Computed values

We ran r²SCAN on monoclinic V2TaC2 (C2/c, No. 15) and found that its ⟨d⟩ from the V site to its 4 NNs is 2.053 Å.